Computed values

1. B2 PdLi, under biaxial strain of +3% in the (111) plane: r²SCAN lowest zone-centre optic mode frequency (negative when imaginary) 334.6 cm⁻¹
2. tetragonal CaBa₃H₄N₄ (space group I4mm): TPSS mean atomic volume 16.2 A^3/atom
3. tetragonal Sn₂Zr (space group I4/mcm): r²SCAN lowest zone-centre optic mode frequency (negative when imaginary) 47.92 cm⁻¹
4. RbPF6 (space group C2/m): GGA-PBEsol ρ_calc 2.968 g/cm³, mean nearest-neighbour distance 1.788 Å, length of lattice vector a 8.911 Å, b 5.814 Å, unit-cell parameter c 5.933 Å, lattice angle β of the conventional cell 123.0 °
5. famatinite-type In3GaAs4 (space group I-42m): r²SCAN bulk modulus 61 GPa
6. trigonal Bi₄Cu₂Mg₂Ba₃ (space group P3̄m1): GW (G₀W₀@r²SCAN) calculated minimum vertical band gap 0.297 eV
7. monoclinic InScRbCsO₄ (space group P2/m): GGA-PBEsol mean atomic volume 15.6 A^3/atom
8. orthorhombic HgCd₂MgS₄ (space group Amm2): PET-OMat-S+D3(BJ) (machine-learned potential) bulk modulus 58 GPa
9. monoclinic TlRbS₅ (space group Cm): GGA-PBEsol static k value 10.3
10. Nb6AlBi (space group Pm-3): r²SCAN DOS within ~0.2 eV of EF 1.244 states/eV per atom
11. ZnCd2C3N6 (space group C2/m), -1% biaxial strain in the (010) plane: DD-RSH-CAM calculated band gap 4.58 eV
12. rhombohedral Pt₂Zr₂GeSi (space group R3m): r²SCAN length of lattice vector a 4.340 Å, unit-cell parameter c 21.27 Å, ρ_calc 9.670 g/cm³, mean nearest-neighbour distance 2.638 Å
13. Pd4SnBi (space group F-43m): GGA-PBEsol formation energy from the elements -0.14 eV per atom
14. rhombohedral Sc₂TeS (space group R3m), under biaxial strain of -2% in the (112̄0) plane: HSE calculated band gap 0.00 eV
15. Cs2KIn2I5 (space group C2/m): HSE (remark: doubtful: it includes the strain energy of another functional's geometry) mixing enthalpy with respect to C2/m Cs₃In₂I₅ and C2/m K₃In₂I₅ 1.835 meV per atom
16. orthorhombic SnSiGe₂ (space group Fmm2), under biaxial strain of +1.5% in the (010) plane: GGA-PBEsol DOS within ~0.2 eV of EF 0.067 states/eV per atom, energy relative to the unstrained structure 3.323 meV per atom, average in-plane stress (tensile positive) 1.390 GPa